Simulation summary

r2SCAN+D3(BJ) gives orthorhombic Cu2Te (copper telluride) (space group Cmcm, No. 63) a density of states within about 0.4 eV of the Fermi energy of 0.392 states/eV per atom. GGA-PBEsol gives orthorhombic TiRu2Ni2Al3 intermetallic (space group Amm2, No. 38) a density of states within about 0.4 eV of the Fermi energy of 0.455 states/eV per atom, a Voigt–Reuss–Hill shear modulus of 90.65 GPa, a Young's modulus (Voigt–Reuss–Hill average) of 235.9 GPa and a Poisson's ratio νH in the Hill approximation of 0.301. r²SCAN predicts that K substituting for La (K_La) (next to 1 Ca, 3 La and 12 Pt) in monoclinic CaLa3Pt8 intermetallic (space group Cm, No. 8) (1 in 9) has a density of states within about 0.4 eV of the Fermi energy of 0.533 states/eV per atom. HSE predicts that Mg substituting for In (Mg_In) in damiaoite (PtIn2) (1 in 16) has a density of states within about 0.4 eV of the Fermi energy of 0.354 states/eV per atom.